Calculated properties

MgAg2La (Fm-3m)
functional: PET-OMAD-S (machine-learned potential)
remark: doubtful: the cell and its end members may not have kept one structure
mixing energy relative to Mg3La and Ag3La in the Fm-3m structure: -115.7 meV/atom